DFT results

formula	symmetry	theory	remark	me* [m0]
Ga2Al3As5	Cm	SCAN+rVV10	doubtful	0.10